Calculations on the monoclinic UPb₂TeO₈ (0 0 1) surface (P2₁/c, No. 14) (4.0 Å slab) with HISS yield a theoretical band gap of 4.5 eV.

With HSE, we obtain for the rhombohedral Mg₂Zn₃S₂Te₃ (112̄0) surface (R3m, No. 160) (8.4 Å slab) a theoretical band gap of 3.0 eV.